Simulation summary

Compound	Symmetry	Case	Theory	Remark	Result
freestanding HfO2 membrane with (111) faces and 2 cation layers, derived from the polar oIII polymorph (Pca2_1)	-	polar axis c, with 4 H2O taken up on each face per 45 Å² cell	LDA on r2SCAN+rVV10 geometries	not checked against measurements; includes the effect of the field from its faces' net charge	excess energy per surface area (mean of both faces, relative to the crystal and free H2O at 0 K) -0.688 J/m²; energy relative to the bulk monoclinic (P21/c) phase and free H2O at 0 K -433.9 meV per cation
clean Si-Co-Si trilayer-terminated CoSi2(111)	-	surface Co atom (bonded to 7 Si, and to W of the adsorbate; 0.6 Å below the adsorbate-free surface's top heavy atom) beside reacted W(CO)6 (split into C5O5W (on Co and Si) and CO (on Co)), coverage 0.91 per nm²	r2SCAN on r2SCAN+rVV10 geometries	other products may be lower	Bader charge of Co (ground state) -1.24 e; Bader charge of Co (with the core hole, counting its charge) -0.91 e
otherwise H-covered Ge(001)-2×1, with its top layer of Si	-	band of the bend of H bonded to two Si (mixed with the bend of SiH bonded to two Ge; the higher in wavenumber of 2 such; one mode per cell) at the reacting site after the step Cl* + H* → HCl(g) (with both atoms from the first of two neighbouring top atoms that aren't dimerised (SiH-Cl and SiH-H); each site atom also has an outer H), 2.6 nm² cell	rev-vdW-DF2	the product may have lower forms	harmonic wavenumber 738 cm-1
gallium antimonide (GaSb)	No. 216	1/2[1-10](111) slip, in the shuffle set	HSE06 on r2SCAN geometries	not checked against measurements; the cell has little or no gap	unstable stacking fault energy (relaxed only along the normal) 1098 mJ/m²
antipolar orthorhombic (Pbca) Hf0.5Zr0.5O2 with Zn on 6.25% of the cation sites and compensating vacancies on 3.12% of the O sites	-	stress-free, one quasi-random Hf15Zr15Zn2O62 cell	HSE06 on r2SCAN+rVV10 geometries	not checked against measurements	energy relative to the polar Pca21 phase -3.1 meV per formula unit
amorphous Si3N4 with 4.3 NH2 and 4.3 NH per nm²	-	reaction [C4H10O3Si]H* + MoO2Cl2 → [C4H10O3Si]MoO2Cl* + HCl at a full inhibitor layer of butyltrihydroxysilane (bound by Si(nBu)(OH)3 + NH2* → SiC4H11O3* + NH3; 3.4 per nm²), less one molecule per cell,, 1.16 nm² cell	r2SCAN+rVV10	one patch of a glass that a learned potential made; the reference layer relaxed to a lower form; the slab has a lower form	Bader charge of the reacting O atom at the transition state -1.38 e; Bader charge of the reacting H atom at the transition state 0.51 e; Bader charge of the reacting Mo atom at the transition state 2.57 e; Bader charge of the reacting Cl atom at the transition state -0.55 e
the reaction Ru(acac)2* → Ru(acac)* + acac* on Ru/Si-terminated CsCl-type RuSi(110)	-	acac: acetylacetonate	rev-vdW-DF2	this method puts whole depositions too far uphill	reaction energy (each species adsorbed separately) 0.38 eV
dissociation of adsorbed CH into C* and H* on Ru(0001)	-	-	rev-vdW-DF2	-	C-H distance in the transition state (breaking bond) 1.62 Å; magnitude of the transition state's imaginary frequency (rigid slab) 885 cm-1; net Bader charge on the adsorbate in the transition state -0.60 e; zero-point correction to the forward barrier -0.12 eV
gas-phase dissociative ionization e⁻ + Co(CO)(NO)(SMe2) → Co(CO)(SMe2) + NO⁺ + 2 e⁻	-	-	PBE0-D3(BJ)//ωB97X-D3(BJ)	not checked against measurements	thermochemical threshold energy at 0 K 11.55 eV
elementary step CH3CO* + O* → CH2CO* + OH* on Ir(211)	-	-	RPBE//rev-vdW-DF2	not checked against measurements	reaction energy (each species adsorbed separately) 0.40 eV
amorphous In-Ga-Zn oxide (In:Ga:Zn = 2:1:2)	-	O atom (bonded to 1 In, 2 Ga and 1 Zn; 2.80 Å from the defect) at an O vacancy holding one H (charge +1; as H on metal; the missing O was bonded to 2 Ga and 1 Zn; nearest metals Ga at 1.8 Å, Zn at 2.1 Å, Ga at 2.3 Å, Zn at 2.9 Å and In at 3.2 Å)	LAK on r2SCAN geometries	such values missed their lab check; a learned potential made the glass	quadrupole coupling C_Q of ¹⁷O 2.78 MHz
low-density SiO2 glass	-	reaction Si-O + H2O → Si-OH + H-O of one molecule with one Si-O bond, at one 1.63 Å bond picked as typical, with the attacked Si bonded to 4 O, and the leaving O to 2 Si at an angle of 136° to the bond, before the molecule comes	r2SCAN+rVV10	the glass is a bond-switching model	Bader charge of the attacked Si 3.26 e; Bader charge of the leaving O -1.63 e
Si(100) (2×1) reconstructed surface with every dimer atom capped by one H	-	reaction Si-H* + HfCl4 → Si-Cl* + HfHCl3 at a full inhibitor layer of butylphosphonic acid (bound by BuPO3H2 + H* → PC4H10O3* + H2; 5.1 per nm²), less one molecule per cell,, 1.18 nm² cell, gas at 10 Pa	transition-state theory on r2SCAN+rVV10	not checked against measurements; with estimated vibrations	log10 of the prefactor of the reaction from the adsorbed state in s⁻¹ (250 °C) 13.1; log10 of the rate constant of the reaction from the adsorbed state in s⁻¹ (250 °C) -3.9
*CH2NH → *CH2N + *H on t-WSi2(112) (tetragonal phase, Si-terminated)	-	-	RPBE//rev-vdW-DF2	-	activation barrier from the adsorbed reactant 1.39 eV; energy of the transition state relative to the gas-phase reactant 0.19 eV
the reaction H2* → 2 H* on Al/Ni-terminated NiAl(110) precovered with 8.5 O per nm²	-	0.94 nm² cell	harmonic transition-state theory on rev-vdW-DF2	this method missed its lab check on clean surfaces' barriers	log10 of the forward rate constant in s⁻¹ (200 °C) 6.9; log10 of the forward rate constant in s⁻¹ (300 °C) 7.5; log10 of the forward rate constant in s⁻¹ (400 °C) 8.0; log10 of the backward rate constant in s⁻¹ (300 °C, per site at unit coverages) 11.9; log10 of the reaction probability per collision from the gas (300 °C, if the layer doesn't block it) -4.6
pair of neutral O and S atoms in vacuum	-	lowest electronic state found, relative to the separate atoms	scalar-relativistic ωB97M-V	not checked against measurements	interaction energy (0.8 Å apart) 66.21 eV; interaction energy (0.9 Å apart) 32.91 eV; interaction energy (1 Å apart) 14.19 eV; interaction energy (1.1 Å apart) 3.891 eV; interaction energy (1.2 Å apart) -1.570 eV; interaction energy (1.3 Å apart) -4.251 eV
amorphous InGaZnO4 with a low mass density of 4.75 g cm⁻³	-	Zn atom (bonded to 4 O; 2.87 Å from the defect) at an O vacancy holding one H (charge +1; as H on metal; the missing O was bonded to 2 In and 1 Zn; nearest metals In at 2.1 Å, Zn at 2.5 Å, In at 2.6 Å, Zn at 2.9 Å and Zn at 3.7 Å)	LAK on r2SCAN geometries	such values missed their lab check; a learned potential made the glass	quadrupole coupling C_Q of ⁶⁷Zn 38.7 MHz
gas-phase reaction Al(NHMe)3 → Al(NHMe)2 + NHMe	-	-	CCSD(T)//PBE0-D3(BJ)	not checked against measurements	bond dissociation enthalpy at 298 K 411.7 kJ/mol
reaction C2H6* → 2 CH3* on Si-terminated ZrSi2(021) (axes c < a < b)	-	-	RPBE//rev-vdW-DF2	-	energy of the transition state relative to the gas-phase reactant 2.47 eV
CH3N(CH)CH2 adsorbed on Al/Ir-terminated IrAl(110)	-	-	rev-vdW-DF2	-	net Bader charge on the adsorbate -0.12 e; work function change on adsorption (one adsorbate per 1.02 nm²) -1.20 eV; highest harmonic wavenumber of the adsorbate 3047 cm-1
CH3CH2CH/MoSi2(10-11) (hexagonal phase, Si termination)	-	-	rev-vdW-DF2	-	net Bader charge on the adsorbate -1.17 e; work function change on adsorption (one adsorbate per 1.07 nm²) -0.41 eV; highest harmonic wavenumber of the adsorbate 3008 cm-1
gas-phase ion-pair formation e⁻ + MoEtCl4 → MoEtCl3⁺ (rearranged) + Cl⁻ + e⁻	-	-	B2GP-PLYP-D3(BJ)//ωB97X-D3(BJ)	not checked against measurements	thermochemical threshold energy at 0 K 6.76 eV
gas-phase ion-pair formation e⁻ + AlCl3(thf) → AlCl3⁻ + THF⁺ + e⁻	-	thf: tetrahydrofuran	B2GP-PLYP-D3(BJ)//ωB97X-D3(BJ)	not checked against measurements	thermochemical threshold energy at 0 K 9.65 eV
amorphous In-Ga oxide (In:Ga = 1:1)	-	O atom (bonded to 3 Ga; 2.70 Å from the defect) at an O vacancy holding two H (charge 0; as two H on metals; the missing O was bonded to 1 In and 2 Ga; nearest metals Ga at 1.9 Å, Ga at 2.0 Å, In at 2.2 Å, In at 3.2 Å and Ga at 3.2 Å)	HSE06 on r2SCAN geometries	such values missed their lab check; a learned potential made the glass	quadrupole coupling C_Q of ¹⁷O 6.12 MHz